DFT results

α-cristobalite SiO2(101) with 4.9 Q³ silanols/nm², N atom (in C9H24HfN3; bonded to 2 C and Hf; one of 3 alike) of the adsorbed product of the step O-H* + Hf(NEtMe)4 → O-Hf(NEtMe)3* + HNEtMe, adsorbed at a surface density of 0.61 × 10¹⁴ per cm²; HSE06 ΔSCF on r2SCAN+rVV10 geometries (remark: its lab check passed, but had no case like this; the product may have lower forms); N 1s BE (vs. E_vac of the adsorbate-free surface, one-point calibration to experiment): 402.99 eV
β-Si3N4 (0001) with surface densities of 6.0 nm⁻² for NH2 and 6.0 nm⁻² for NH, N atom (in C2H9N2Si; bonded to 2 C and Si) of the adsorbed product of the step N-SiH(NMe2)2* + NH3 → N-SiH(NH2)(NMe2)* + HNMe2 (earlier: SiH(NMe2)3 binds at N-H and loses NMe2 as HNMe2), adsorbed at a surface density of 0.67 × 10¹⁴ per cm²; PBEsol ΔSCF on r2SCAN+rVV10 geometries (remark: its lab check passed, but had no case like this; the product may have lower forms); N 1s BE (vs. E_vac of the adsorbate-free surface, one-point calibration to experiment): 402.74 eV; N 1s relative binding energy (substrate line set to zero): 2.19 eV